First-principles data

When hexagonal Pd3Cu2In (space group P-6m2, #187) is calculated with DFT (PBEsol), the volume is 14.8 Å³/atom.

When tetragonal Sr4SbTe2Cl (space group I4/mmm, #139) ((100) plane strained biaxially by +2.4%) is calculated with DFT (PBEsol), the energy relative to the unstrained cell is 9.099 meV/atom and the mean in-plane stress, positive in tension is 1.625 GPa.